With HSE06 on r2SCAN geometries, we obtain for an In atom (bonded to 6 O at 2.12 to 2.23 Å) in amorphous In-Ga-Zn oxide (In:Ga:Zn = 10:1:1) (defect-free, quenched sample 5) (remark: such values missed their lab check, which had only other elements; a learned potential made the glass) an indium-115 quadrupolar coupling C_Q of 115 MHz.

With HSE06 on r2SCAN geometries, we obtain for an In atom (bonded to 5 O; 3.82 Å from the defect) at an O vacancy holding one H (charge -1; as H on metal; the missing O was bonded to 3 In; nearest metals In at 2.0 Å, In at 2.1 Å, In at 2.3 Å, In at 3.1 Å and In at 3.3 Å) in amorphous In-Ga-Zn-O (In:Ga:Zn = 4:1:1) (remark: such values missed their lab check, which had only other elements; a learned potential made the glass; metals trap two of the electrons, and in HSE06 such forms are almost never as stable as charge +1; includes a lasting rearrangement of the glass) an indium-115 quadrupolar coupling C_Q of 355 MHz.

Calculations on an In atom (bonded to 6 O; 3.88 Å from the defect) at an O vacancy (charge 0; the missing O was bonded to 2 In and 2 Ga; nearest metals Ga at 1.7 Å, In at 2.3 Å, Ga at 2.4 Å, In at 2.5 Å and Ga at 3.5 Å) in amorphous InGaO_x (In/Ga = 3/1) with HSE06 on r2SCAN geometries (remark: such values missed their lab check, which had only other elements; a learned potential made the glass; the structure isn't a minimum in HSE06; it may ionize in a larger cell) yield an indium-115 quadrupolar coupling C_Q of -272 MHz.

Calculations on an In atom (neighbours O at 2.08, 2.13, 2.32, 2.37 and 2.49 Å; H at 1.77 Å; nearest metal In at 3.27 Å; 1.77 Å from the defect) at an O vacancy with one H 2.6 Å away (charge -1; as H on metal; the missing O was bonded to 3 In; the metals nearest to the vacant site are In at 1.7 Å, In at 1.8 Å, In at 2.3 Å, In at 3.1 Å and Ga at 3.4 Å) in amorphous In-Ga-Zn oxide (In:Ga:Zn = 2:1:1) with LAK on r2SCAN geometries (remark: such values missed their lab check, which had only other elements; a learned potential made the glass; it may ionize in a larger cell; metals trap two of the electrons, and in HSE06 such forms are almost never as stable as charge +1) yield an indium-115 quadrupolar coupling C_Q of -358 MHz and an EFG tensor asymmetry of 0.60.

Calculations on an In atom (bonded to 5 O; 3.42 Å from the defect) at interstitial H (charge -1; as a hydroxyl; nearest metals Ga at 2.6 Å, In at 2.7 Å, In at 2.8 Å, In at 3.0 Å and In at 3.4 Å) in amorphous In-Ga-Zn-O (In:Ga:Zn = 3:2:1) with LAK on r2SCAN geometries (remark: such values missed their lab check, which had only other elements; a learned potential made the glass; it may ionize in a larger cell; metals trap two of the electrons, and in HSE06 such forms are almost never as stable as charge +1) yield an indium-115 quadrupolar coupling C_Q of 284 MHz.

Calculations on an In atom (bonded to 6 O; 3.40 Å from the defect) at an O vacancy (charge +2; the missing O was bonded to 4 Zn; nearest metals Zn at 2.5 Å, Zn at 2.6 Å, Zn at 2.6 Å, Zn at 2.9 Å and Zn at 3.0 Å) in amorphous In-Ga-Zn oxide (In:Ga:Zn = 5:1:6) with r2SCAN meta-GGA (remark: such values missed their lab check, which had only other elements; a learned potential made the glass) yield an indium-115 quadrupolar coupling C_Q of -227 MHz and an EFG tensor asymmetry of 0.79.

Calculations on an In atom (bonded to 6 O; 2.48 Å from the defect) at interstitial H (charge +1; as a hydroxyl; nearest metals Zn at 2.4 Å, In at 2.5 Å, Zn at 2.5 Å, In at 2.9 Å and Zn at 3.1 Å) in amorphous InZnO_x (In/Zn = 2/1) with HSE06 on r2SCAN geometries (remark: such values missed their lab check, which had only other elements; a learned potential made the glass) yield an indium-115 quadrupolar coupling C_Q of -121 MHz.

Calculations on an In atom (bonded to 5 O; 3.59 Å from the defect) at interstitial H (charge -1; as a hydroxyl; nearest metals In at 2.6 Å, In at 2.7 Å, In at 3.2 Å, In at 3.2 Å and In at 3.4 Å) in amorphous InZnO_x (In/Zn = 1/1) with LAK on r2SCAN geometries (remark: such values missed their lab check, which had only other elements; a learned potential made the glass; it may ionize in a larger cell; metals trap two of the electrons, and in HSE06 such forms are almost never as stable as charge +1) yield an indium-115 quadrupolar coupling C_Q of -288 MHz.

Calculations on an In atom (bonded to 6 O; to 5 O without the defect; 2.99 Å from the defect) at interstitial H (charge +1; as a hydroxyl; nearest metals Zn at 2.3 Å, Zn at 2.4 Å, Ga at 2.4 Å, Ga at 2.5 Å and In at 3.0 Å) in amorphous In-Ga-Zn-O (In:Ga:Zn = 2:3:1) with HSE06 on r2SCAN geometries (remark: such values missed their lab check, which had only other elements; a learned potential made the glass; the sign means little, as η is near 1) yield an indium-115 quadrupolar coupling C_Q of 137 MHz.

With r2SCAN meta-GGA, we obtain for an In atom (bonded to 6 O at 2.14 to 2.29 Å) in amorphous In-Ga-Zn-O (In:Ga:Zn = 2:1:2) (defect-free, melt-quenched sample 7) (remark: such values missed their lab check, which had only other elements; a learned potential made the glass) an indium-115 quadrupolar coupling C_Q of 96 MHz and an EFG tensor asymmetry of 0.44.

With r2SCAN meta-GGA, we obtain for an In atom (bonded to 5 O at 2.07 to 2.14 Å) in amorphous In-Ga-Zn-O (In:Ga:Zn = 1:4:1) (defect-free, melt-quenched sample 6) (remark: such values missed their lab check, which had only other elements; a learned potential made the glass) an indium-115 quadrupolar coupling C_Q of 247 MHz and an EFG tensor asymmetry of 0.45.

With r2SCAN meta-GGA, we obtain for an In atom (bonded to 5 O; 3.35 Å from the defect) at an O vacancy with one H 3.7 Å away (charge -1; as H on metal; the missing O was bonded to 1 In and 2 Ga; the metals nearest to the vacant site are In at 1.5 Å, In at 2.0 Å, In at 2.4 Å, In at 3.3 Å and Ga at 3.3 Å) in amorphous InGaO_x (In/Ga = 1/1) (remark: such values missed their lab check, which had only other elements; a learned potential made the glass; it may ionize in a larger cell; metals trap two of the electrons, and in HSE06 such forms are almost never as stable as charge +1) an indium-115 quadrupolar coupling C_Q of -98 MHz and an EFG tensor asymmetry of 0.49.